| crystal | system | theory | minimum bond length at N in the minimum-energy configuration at the domain wall [Å] | Bader charge on N at the lowest-energy domain-wall site [e] | shortest bond length of N in the energetically favored domain [Å] | Bader charge of N in its preferred domain [e] |
|---|---|---|---|---|---|---|
| N impurity replacing O at the 180° DW on (100) in the polar o-phase (Pca2_1) of ZrO2 | with the tetragonal pattern reversed and the polar layers in register, charge -1, defect at (0.25, 0.25, 0.25) of the non-polar parent's cell, 4-fold O site, one defect per 51 Å² of wall | r²SCAN+rVV10 | 2.08 | -1.67 | 2.08 | -1.68 |
| N in place of O at the 180° domain wall on (100) in polar orthorhombic (Pca21) Hf0.5Zr0.5O2 | with the tetragonal pattern kept and the polar layers in register, cations ordered in planes that alternate along c, charge -1, defect at (0.25, 0.25, 0.25) of the non-polar parent's cell, 4-fold O site, one defect per 51 Å² of wall | r²SCAN+rVV10 | 2.07 | -1.72 | 2.08 | -1.70 |